crystal  symmetry  system  functional  remark  result
Nb2S5  I4/mmm  -  GGA-PBE  -  density of states at the Fermi level 0.450 states/eV per atom; Hill shear modulus 17.70 GPa; polycrystalline Young's modulus (Hill) 48.05 GPa; energy relative to the C2/m phase 135.6 meV per atom; Hill-averaged Poisson ratio 0.358; vL (polycrystal) 5.805 km/s
LuSe  P63/mmc  -  GGA-PBEsol  -  density of states at the Fermi level 0.721 states/eV per atom; mean Fermi velocity ⟨vF⟩ 4.321 10⁵ m/s
TaWCN  Cm  -  GGA-PBEsol  -  density of states at the Fermi level 0.094 states/eV per atom
Y6AlC2Pb  P4/mmm  -2% biaxial strain parallel to (001)  LDA  -  density of states at the Fermi level 0.306 states/eV per atom; total energy per atom referenced to zero strain 13.23 meV per atom; half-trace of the in-plane stress tensor (compression negative) -4.931 GPa
VNiCu  Imm2  +3% uniaxial strain parallel to [001]  WC  -  density of states at the Fermi level 0.693 states/eV per atom; mean Fermi velocity ⟨vF⟩ 3.350 10⁵ m/s
MoSb  Pm-3m  -  GGA-PBE  -  density of states at the Fermi level 0.909 states/eV per atom; mean Fermi velocity ⟨vF⟩ 4.715 10⁵ m/s; Hill shear modulus 85.42 GPa; polycrystalline Young's modulus (Hill) 217.8 GPa; single-crystal elastic constant C11 282.0 GPa; single-crystal elastic constant C12 101.1 GPa
SrHfBi2Sb4  P4/mmm  +2% biaxial strain parallel to (001)  GGA-PBE  doubtful  density of states at the Fermi level 0.568 states/eV per atom
Mo4Al2CO  P-3m1  -  SCAN  -  density of states at the Fermi level 0.675 states/eV per atom